DFT results

| Crystal | System | Functional | Remark | ⁷³Ge A-tensor principal component with the smallest absolute value [MHz] | Germanium-73 hyperfine tensor eigenvalue with the middle absolute value [MHz] | Principal component of A(⁷³Ge) with the largest absolute value [MHz] |
|---|---|---|---|---|---|---|
| diamond-cubic germanium | substitutional Au (Au_Ge), at the measured lattice, charge -2, spin 1/2, about Cs symmetry, nucleus: Ge with 3 Ge at 2.41 to 2.46 Å and 1 Au at 2.42 Å, 3.89 Å from the atom with the most spin, mean of 2 alike | DFT-HSE06 | sensitive to the k-mesh; the isotropic part lacks core polarization | -14.5 | -15.1 | -22.1 |
| α-quartz germanium(IV) oxide | Hf atom occupying a Ge lattice site paired with a N atom occupying an O lattice site (Hf_Ge–N_O), charge +1, spin 1, about C1 symmetry, nucleus: Ge with 3 O at 1.73 Å and 1 N at 1.90 Å, 1.9 Å from the atom with the most spin | DFT-HSE06 | the isotropic part lacks core polarization | 15.5 | 15.8 | 17.4 |